Computed values

formula; symmetry; case; method; result
LaPd2Ag3; P6/mmm, no. 191; -; HSE; D(E) averaged from about 0.2 eV below to about 0.2 eV above EF 0.304 states/eV per atom
Hg6S3Se2Te; P-4m2, no. 115; -; PET-OMat-S (machine-learned potential); ΔHf -0.14 eV per atom
Cs2SeI4; I4/mmm; -1.2% biaxial strain in the (001) plane; DD-RSH-CAM; calculated band gap 3.50 eV
LaYPt2; Amm2, no. 38; -; GGA-PBEsol; ΔHf -1.15 eV per atom